According to transition-state theory on ωB97M-V//r²SCAN+rVV10, the reaction Si-H* + PH2(tBu) → Si-PH(tBu)* + H2 (PH2(tBu) = (tert-butyl)phosphine) on (110)-oriented silicon terminated with one hydrogen per topmost surface atom (1.25 nm² cell, gas at 10 Pa) (remark: r2SCAN+rVV10 missed its lab check on sticking probabilities; with estimated vibrations) has a log10 of the net rate per site in s⁻¹, ignoring competing reactions (150 °C) of -23.3, a log10 of the net rate per site in s⁻¹, ignoring competing reactions (250 °C) of -18.8, a log10 of the net rate per site in s⁻¹, ignoring competing reactions (350 °C) of -15.7 and a log10 of the net rate per site in s⁻¹, ignoring competing reactions (450 °C) of -13.5.

According to r²SCAN+rVV10, the reaction Si-C + H2 → Si-H + H-C of one molecule with one Si-C bond in Si$_{32}$C$_{16}$O$_{48}$H$_{32}$ model of organosilicate glass (SiCOH) in which one bridge in four is CH$_2$ (at one 1.86 Å bond picked for a low transition state, with the attacked Si bonded to 1 O and 3 C, and the leaving C to 2 H and 2 Si at angles of 99°, 107° and 132° to the bond, at the transition state) (remark: the glass is a bond-switching model; other bonds change too) has a Bader charge of the attacked Si of 2.91 e, a Bader charge of the leaving C of -1.16 e, a Bader charge of the molecule's attacking H of -0.50 e and a Bader charge of the transferred H of 0.09 e.

At the RPBE level, regular Ga-O bond near the a-Al$_2$O$_3$/a-In$_3$GaZn$_2$O$_8$ interface (0.4 Å into the amorphous Al2O3 from interface 1, total charge 0, reaction: Ga-O + H2O → Ga-OH + H-O) (remark: one path at one site in one model; may include a change elsewhere in the stack; not checked against measurements) shows a forward barrier of 1.02 eV.

At the HSE level, a carbon interstitial (C$_{i}$) in wurtzite aluminum nitride [P6$_3$mc] (net spin 0 μB at charge +4 and 1 μB at charge +3) (remark: one charge is never the lowest (negative U); the same atoms are lower as another defect; an unsure charge correction) shows a transition level above valence band (+4/+3) of 1.21 eV and a transition level below conduction band (+4/+3) of 4.38 eV.

According to RPBE//rev-vdW-DF2, the transfer of SiH$_3$ from adsorbed cyclo[C(CH$_2$CH$_3$)(SiH$_3$)CHCHCHCH] to the Si-terminated (111) face of CoSi$_2$ to leave an adsorbed EtCp ligand has an energy of the transition state relative to the gas-phase reactant of 1.21 eV.

According to vdW-DF2, CF$_3$ on unpassivated, bare Co(0001) (coverage 1.19 per nm², intact) (remark: the same calculation in r2SCAN+rVV10 missed its lab check) has an adsorption energy (negative if bound) of -1.75 eV.

According to r²SCAN with half a core hole, an O atom (neighbours Ga at 1.92 Å (which has 4 O), Ga at 1.94 Å (4 O), Zn at 1.99 Å (5 O), In at 2.28 Å (6 O); 2.47 Å from the defect) at an O vacancy (charge +2; the missing O was bonded to 2 In and 1 Ga; nearest metals Ga at 2.4 Å, In at 2.5 Å, In at 2.5 Å, Ga at 3.0 Å and Zn at 3.1 Å) in amorphous InGaZnO$_4$ (a-InGaZnO$_4$) (1 eV broadening, energy scale calibrated to ZnO's measured peak) (remark: such values missed their lab check; a learned potential made the glass) has an onset of the O K-edge absorption (where the cross-section reaches 0.25 Mb) of 532.69 eV, a centroid of the O K-edge absorption (over 528 to 548 eV) of 539.20 eV, a peak energy of the O K-edge absorption (1st of 3 peaks) of 535.2 eV, a peak energy of the O K-edge absorption (2nd of 3 peaks) of 538.8 eV and a peak energy of the O K-edge absorption (3rd of 3 peaks) of 546.2 eV.

According to vdW-DF2, HI adsorbed on bare Rh(111) (coverage 1.01 per nm², reacted: split into I (on Rh) and H (on Rh), 1 I-H bond opened) (remark: the same calculation in r2SCAN+rVV10 missed its lab check; other products may be lower) has a reactive adsorption energy from the gas (negative if exothermic) of -1.99 eV.

At the r²SCAN on r²SCAN+rVV10 geometries level, a Cl atom (in Cl2Ti; bonded to Ti, and to 3 Mo of the surface) of the adsorbed product of the step TiCl3* → TiCl2* + Cl* (earlier: TiCl4 dissociates at its bond to Cl) on bare Mo(110) slab (coverage 0.89 per nm²) (remark: the product may have lower forms) shows a Bader charge of Cl (ground state) of -0.72 e, a Bader charge of Cl (with the core hole, counting its charge) of -0.17 e and an adsorbate's gain of Bader electrons with the core hole (which overstates the charge transfer) of 0.62.

At the PBE0-D3(BJ) level, gaseous InH2(SiMe3) shows a In-H distance (centre to ligand) of 1.741 Å, a In-Si distance (centre to ligand) of 2.589 Å, an intrinsic atomic orbital charge on the central In of 0.38 e and a Bader charge on the central In of 0.81 e.

At the r²SCAN ΔSCF level, Cu on Zn's site next to Sn on Zn's site in wurtzite ZnO [P63mc] (charge +1, atom: O with 1 Sn at 1.95 Å, 2 Zn at 2.01 Å and 1 Cu at 2.31 Å, 2.0 Å from the defect) (remark: such values missed their lab check) shows a core-level O 1s binding-energy shift (relative to the perfect crystal) of 0.88 eV, an initial-state part of the O 1s shift (relative to the perfect crystal) of 1.07 eV and a final-state (screening) part of the O 1s shift (relative to the perfect crystal) of -0.19 eV.

At the HSE06 + one-dimensional multiphonon theory level, cadmium at the silicon position (CdSi) in beta-silicon nitride [P6$_3$/m] (net spin 1 μB at charge -1 and 0 μB at charge -2) (remark: from an extrapolated curve; such values missed their lab check badly, and real capture can be far faster) shows a direct multiphonon capture cross-section at 300 K (hole capture at charge -2) of 1.2e-14 cm², a direct multiphonon capture cross-section at 150 K (hole capture at charge -2) of 1.8e-14 cm², a direct multiphonon capture cross-section at 450 K (hole capture at charge -2) of 1.1e-14 cm², a direct multiphonon capture coefficient at 300 K (hole capture at charge -2) of 1.3e-07 cm³/s and an activation energy of the capture cross-section near 300 K (hole capture at charge -2) of -0.01 eV.

According to r²SCAN on HSE06 geometries, the hydrogen-phosphorus pair (H$_{i}$–P$_{Si}$) in 4H-silicon carbide [P6$_3$mc] (4H polytype, charge +1, spin 1/2, on the hexagonal site of Si, about C3v symmetry, nucleus: P with 1 H at 1.75 Å and 3 C at 1.77 Å, part of the defect and with the most spin) (remark: this charge is never the stable one; the isotropic part lacks core polarization) has an isotropic ³¹P hyperfine coupling a of 522 MHz and an axial ³¹P hyperfine coupling b (A∥ = a + 2b) of 190 MHz.

According to scalar-relativistic PBE0, the isolated neutral K–Re diatomic system (lowest electronic state found, relative to the separate atoms) (remark: not checked against measurements; lacks spin-orbit coupling, which matters here) has an interaction energy (1.6 Å apart) of 11.79 eV, an interaction energy (1.8 Å apart) of 5.498 eV, an interaction energy (2 Å apart) of 3.008 eV, an interaction energy (2.2 Å apart) of 1.533 eV, an interaction energy (2.4 Å apart) of 0.671 eV and an interaction energy (2.6 Å apart) of 0.160 eV.

According to r²SCAN+rVV10, a surface O atom (bonded to 2 Hf, and to Ta of the adsorbate; 0.1 Å above the adsorbate-free surface's top heavy atom; one of 2 alike) beside the adsorbed product of the step O-H* + TaCl5 → O-TaCl4* + HCl on hydroxylated monoclinic HfO$_2$ (001) facet with 7.6 μ-OH groups per nm² (coverage 0.95 per nm²) (remark: the product may have lower forms) has a shortest bond length O-Hf of 2.24 Å, a longest bond length O-Hf of 2.25 Å and a bond length O-Ta (to the adsorbate) of 1.90 Å.

At the r²SCAN level, an O atom (bonded to 3 In and 1 Zn; to 2 In and 1 Zn without the defect; 2.90 Å from the defect) at an O vacancy (charge 0; the missing O was bonded to 2 In and 2 Zn; nearest metals In at 2.0 Å, Zn at 2.0 Å, Zn at 2.1 Å, In at 2.4 Å and Zn at 3.4 Å) in In-Zn-O in the amorphous phase (In:Zn at. ratio 1:2) (remark: not checked against measurements; a learned potential made the glass; it may ionize in a larger cell; with the core hole its sign may differ) shows an initial-state O 1s binding-energy shift (relative to its element's mean in the defect-free film) of 0.14 eV and an initial-state O 1s binding-energy shift (relative to the same atom without the defect) of 0.36 eV.